Computed values

- Ru (elemental ruthenium) (space group P6<sub>3</sub>/mmc), cleavage along a (0001) plane doped with Co at Ru sites, Co coverage 3.95 atoms nm⁻² or 1 per 4 primitive 1×1 cells, no net cell charge, cleavage through a 2.13 Å interlayer gap: RPBE on rescaled r2SCAN geometries (remark: not checked against measurements; may be of another magnetic state) W<sub>sep</sub>(with Co) − W<sub>sep</sub>(pure) per Co atom for rigid cleavage -0.32 eV, critical stress σ<sub>c</sub> for rigid cleavage, estimated at the r²SCAN peak-stress opening 33.6 GPa, relative change in peak traction compared with the pure crystal, estimated at the r2SCAN peak opening -3.7 %